Computed values

When a nearest-neighbor P(N)–S(N) pair in wurtzite gallium nitride (space group P63mc) (charge +1, C1 symmetry) is calculated with HSE06 at r2SCAN's lattice, the mean separation of the defect's phosphorus atom from 4 neighbouring gallium atoms is 2.199 Å.